First-principles data

Compound  Case  Method  Remark  Result
gaseous C6HF5⁺  doublet, cation of: pentafluorobenzene  ωB97X-D3(BJ)  -  shortest C-F bond length 1.294 Å; longest C-F bond length 1.309 Å; shortest C-C bond length 1.378 Å; longest C-C bond length 1.450 Å; C-H bond length 1.083 Å
gaseous c-C4F8⁺  doublet, cation of: octafluorocyclobutane  ωB97X-D3(BJ)  -  shortest C-F bond length 1.274 Å; longest C-F bond length 1.324 Å; shortest C-C bond length 1.563 Å; longest C-C bond length 2.117 Å
gaseous CF3CHF⁺  singlet, cation of: 1,2,2,2-tetrafluoroethyl radical  ωB97X-D3(BJ)  -  shortest C-F bond length 1.231 Å; longest C-F bond length 1.318 Å; C-C distance 1.558 Å; C-H bond length 1.100 Å
gaseous CF3CHO  name: trifluoroacetaldehyde  ωB97X-D3(BJ)  -  shortest C-F bond length 1.325 Å; longest C-F bond length 1.344 Å; C-C distance 1.544 Å; C-H bond length 1.105 Å; C-O bond length 1.192 Å
gaseous 1-C4F8  name: octafluoro-1-butene  ωB97X-D3(BJ)  -  shortest C-F bond length 1.308 Å; longest C-F bond length 1.350 Å; shortest C-C bond length 1.326 Å; longest C-C bond length 1.553 Å
gaseous CF3CF2CHF2  name: 1,1,1,2,2,3,3-heptafluoropropane  ωB97X-D3(BJ)  -  shortest C-F bond length 1.330 Å; longest C-F bond length 1.351 Å; C-H bond length 1.093 Å; shortest C-C bond length 1.542 Å; longest C-C bond length 1.551 Å
gaseous Htfac⁻  doublet, anion of: trifluoroacetylacetone (enol)  ωB97X-D3(BJ)  -  shortest C-F bond length 1.359 Å; longest C-F bond length 1.376 Å; shortest C-C bond length 1.403 Å; longest C-C bond length 1.518 Å; shortest C-O bond length 1.297 Å; longest C-O bond length 1.367 Å
gaseous CF3COF⁺  doublet, cation of: trifluoroacetyl fluoride  ωB97X-D3(BJ)  -  shortest C-F bond length 1.263 Å; longest C-F bond length 1.282 Å; C-C distance 1.976 Å; C-O bond length 1.155 Å
gaseous 2-C4F8⁻  doublet, anion of: (E)-octafluoro-2-butene  ωB97X-D3(BJ)  the ion is twisted about the double bond  shortest C-F bond length 1.348 Å; longest C-F bond length 1.421 Å; shortest C-C bond length 1.376 Å; longest C-C bond length 1.468 Å
gaseous CF2CFCF2  name: pentafluoroallyl radical  ωB97X-D3(BJ)  -  shortest C-F bond length 1.316 Å; longest C-F bond length 1.342 Å; C-C bond length 1.379 Å
gaseous CHF2CHF⁺  singlet, cation of: 1,2,2-trifluoroethyl radical  ωB97X-D3(BJ)  -  shortest C-F bond length 1.235 Å; longest C-F bond length 1.337 Å; C-C distance 1.527 Å; shortest C-H bond length 1.099 Å; longest C-H bond length 1.108 Å
gaseous CH2FCHF⁺  singlet, cation of: 1,2-difluoroethyl radical  ωB97X-D3(BJ)  -  shortest C-F bond length 1.245 Å; longest C-F bond length 1.338 Å; C-C distance 1.453 Å; shortest C-H bond length 1.097 Å; longest C-H bond length 1.111 Å
gaseous C5F12⁺  doublet, cation of: perfluoropentane  ωB97X-D3(BJ)  -  shortest C-F bond length 1.300 Å; longest C-F bond length 1.318 Å; shortest C-C bond length 1.618 Å; longest C-C bond length 1.688 Å
gaseous C2F3⁻  singlet, anion of: trifluorovinyl radical  ωB97X-D3(BJ)  -  shortest C-F bond length 1.363 Å; longest C-F bond length 1.433 Å; C-C distance 1.331 Å
gaseous CF3OCF=CF2  name: perfluoro(methyl vinyl ether)  ωB97X-D3(BJ)  -  shortest C-F bond length 1.313 Å; longest C-F bond length 1.329 Å; C-C bond length 1.322 Å; shortest C-O bond length 1.360 Å; longest C-O bond length 1.376 Å
gaseous CF3CN⁺  doublet, cation of: trifluoroacetonitrile  ωB97X-D3(BJ)  -  shortest C-F bond length 1.297 Å; longest C-F bond length 1.313 Å; C-C distance 1.590 Å; C-N bond length 1.209 Å
gaseous C7F8  name: octafluorotoluene  ωB97X-D3(BJ)  -  shortest C-F bond length 1.331 Å; longest C-F bond length 1.346 Å; shortest C-C bond length 1.392 Å; longest C-C bond length 1.522 Å
gaseous CF3COF  name: trifluoroacetyl fluoride  ωB97X-D3(BJ)  -  shortest C-F bond length 1.325 Å; longest C-F bond length 1.336 Å; C-C distance 1.547 Å; C-O bond length 1.174 Å